Simulation summary

- LiTlCdTe2 [C2/m]: r2SCAN + SOC valence spin splitting 0.00 meV, valence spin splitting coefficient α 0.00 eV Å, conduction spin splitting 0.00 meV, conduction spin splitting coefficient α 0.00 eV Å
- LiGdW2O8 [P2/c]: r²SCAN mean Bader basin volume (Li) 3.4 Å³, mean Bader basin volume (Gd) 14.4 Å³, mean Bader basin volume (W) 9.1 Å³, mean Bader basin volume (O) 14.0 Å³